{"formula": "H impurity at the bcc Mo Σ9 (114)[1-10] symmetric tilt GB", "case": "interstitial, 2.37 solute atoms/nm²", "xc": "r2SCAN + Landauer transport", "remark": "this method missed its lab check on pure metals' clean boundaries", "solute-induced increase in specific grain boundary resistance [fΩ m²]": -0.023, "area-normalized resistance [fΩ m²]": 0.867, "mean probability of electron backscattering at the interface [%]": 51.6, "conductance per area from the Landauer formula [×10¹⁵ S/m²]": 0.5948}
{"formula": "S at the Σ11 (113)[1-10] symmetric tilt grain boundary in fcc Cu", "case": "substituting for Cu, 1.18 solute atoms per nm²", "xc": "PBEsol + Landauer transport", "remark": "the same calculation in r2SCAN missed its lab check on pure metals' clean boundaries; may not be converged", "solute-induced increase in specific grain boundary resistance [fΩ m²]": 0.171, "area-normalized resistance [fΩ m²]": 0.236, "mean probability of electron backscattering at the interface [%]": 21.2, "conductance per area from the Landauer formula [×10¹⁵ S/m²]": 0.8962}
{"formula": "fluorite CoSi2 Σ11 (113)[1-10] STGB containing Sn substituted for Co", "case": "1.07 solute atoms/nm²", "xc": "r2SCAN + Landauer transport", "remark": "this method missed its lab check on pure metals' clean boundaries; may not be converged", "solute-induced increase in specific grain boundary resistance [fΩ m²]": 0.53, "area-normalized resistance [fΩ m²]": 2.52, "mean probability of electron backscattering at the interface [%]": 66.9, "conductance per area from the Landauer formula [×10¹⁵ S/m²]": 0.2655}
{"formula": "interstitially C-doped asymmetric Σ75 52.2° (3 -4 0)/(2 -11 10) GB of CsCl-type NiAl", "case": "position 14 in the MLIP stability order of 108 sites (most stable = 1), coverage of 0.81 solute atoms per nm²", "xc": "LAK + Landauer transport", "remark": "the same calculation in r2SCAN missed its lab check on pure metals' clean boundaries; may depend on the cell's size; may not be converged", "solute-induced increase in specific grain boundary resistance [fΩ m²]": 0.040, "area-normalized resistance [fΩ m²]": 0.818, "electron reflection coefficient R (mean), (3 -4 0) side incidence [%]": 45.4, "electron reflection coefficient R (mean), (2 -11 10) side incidence [%]": 46.0, "conductance per area from the Landauer formula [×10¹⁵ S/m²]": 0.5588}
{"formula": "Al-decorated Σ7(321)/[-111] STGB in fcc-Rh", "case": "on Rh sites, solute coverage 3.7 atoms/nm²", "xc": "PBEsol + Landauer transport", "remark": "the same calculation in r2SCAN missed its lab check on pure metals' clean boundaries; the solute changed the boundary's structure; may not be converged", "solute-induced increase in specific grain boundary resistance [fΩ m²]": -0.006, "area-normalized resistance [fΩ m²]": 0.501, "mean probability of electron backscattering at the interface [%]": 53.5, "conductance per area from the Landauer formula [×10¹⁵ S/m²]": 1.068}
{"formula": "CsCl-type RuAl bicrystal misoriented by 35.4° with Ru-for-Al substitution at its asymmetric Σ27 (1 -4 1)/(-11 -4 5) boundary", "case": "most stable configuration found, antisite areal density 7.06 nm⁻²", "xc": "LAK + Landauer transport", "remark": "the same calculation in r2SCAN missed its lab check on pure metals' clean boundaries; includes any change in the boundary's own structure; without spin, though a magnetic state lies lower", "solute-induced increase in specific grain boundary resistance [fΩ m²]": 0.29}
{"formula": "N at the Σ5 (210)[001] symmetric tilt grain boundary in fcc Ir", "case": "interstitial, 1.21 solute atoms/nm²", "xc": "PBEsol + Landauer transport", "remark": "the same calculation in r2SCAN missed its lab check on pure metals' clean boundaries; may not be converged", "solute-induced increase in specific grain boundary resistance [fΩ m²]": 0.049, "area-normalized resistance [fΩ m²]": 0.500, "mean probability of electron backscattering at the interface [%]": 50.8, "conductance per area from the Landauer formula [×10¹⁵ S/m²]": 1.015}
{"formula": "B at the (11-24)[1-100] symmetric tilt grain boundary in hcp Ru", "case": "interstitial, 1.55 solute atoms per nm²", "xc": "LAK + Landauer transport", "remark": "the same calculation in r2SCAN missed its lab check on pure metals' clean boundaries; may not be converged", "solute-induced increase in specific grain boundary resistance [fΩ m²]": -0.045, "area-normalized resistance [fΩ m²]": 0.704, "mean probability of electron backscattering at the interface [%]": 55.5, "conductance per area from the Landauer formula [×10¹⁵ S/m²]": 0.7875}
{"formula": "substitutional Ti on Al sites at the Σ5 (210)[001] STGB in L1₂ Al3Sc", "case": "0.89 solute atoms/nm²", "xc": "r2SCAN + Landauer transport", "remark": "this method missed its lab check on pure metals' clean boundaries; what a magnetic solute adds depends strongly on the functional; the functionals differ on the solute's moment; may not be converged", "solute-induced increase in specific grain boundary resistance [fΩ m²]": 0.37, "area-normalized resistance [fΩ m²]": 1.91, "mean probability of electron backscattering at the interface [%]": 52.3, "conductance per area from the Landauer formula [×10¹⁵ S/m²]": 0.2746}